Computed values

HfSi4C3Ge2 (Cm) by r²SCAN+rVV10 -> V/N 14.6 Å3/atom
CaBiAlO4 (C2/m) by r²SCAN -> V/N 16.1 Å3/atom
LuBrI2 (P2_1/m), (010) in-plane biaxial strain of -0.75% by r²SCAN+D3(BJ) -> V/N 36.3 Å3/atom
MgAgAl (Cmcm) by GGA-PBEsol -> V/N 18.3 Å3/atom